Computed values

* triclinic PZT 75/25 (Pb4Zr3TiO12) [P1]: r2SCAN magnetization M 0.00 μ_B/atom
* monoclinic Ga4Se3S2 [C2/m]: r²SCAN+rVV10 magnetization M 0.00 μ_B/atom
* monoclinic Ca3PdAu [P21/c]: r2SCAN magnetization M 0.00 μ_B/atom
* V2MnB2 [P4/mbm]: r2SCAN magnetization M 0.00 μ_B/atom
* orthorhombic HfNiP [Pnma]: r2SCAN magnetization M 0.00 μ_B/atom
* tetragonal Y4AsS3 [I4/mmm]: r2SCAN magnetization M 0.00 μ_B/atom
* trigonal CaBe2As2 [P-3m1]: HSE06 magnetization M 0.00 μ_B/atom
* monoclinic ordered Ga0.75Al0.25N [Cm]: B3LYP magnetization M 0.00 μ_B/atom
* monoclinic Sc3ZrN3 [C2/m]: r2SCAN magnetization M 0.00 μ_B/atom
* cubic ScPtBi [F-43m]: r²SCAN+rVV10 magnetization M 0.00 μ_B/atom
* Ba7SiN6 [Pbcn]: r2SCAN magnetization M 0.00 μ_B/atom
* monoclinic Ho2MnSi2 [C2/m]: r2SCAN (remark: 4f moments left out) magnetization M 0.00 μ_B/atom
* MgZn2P2 [P42/nmc]: r²SCAN+rVV10 magnetization M 0.00 μ_B/atom
* hexagonal Er3Pd2CuIn3 [P-62m]: r²SCAN+rVV10 (remark: 4f moments left out) magnetization M 0.00 μ_B/atom
* monoclinic Ca2NdNbO6 [Pc]: r2SCAN (remark: 4f moments left out) magnetization M 0.00 μ_B/atom
* BeGa2O4 [P21/m]: r2SCAN magnetization M 0.00 μ_B/atom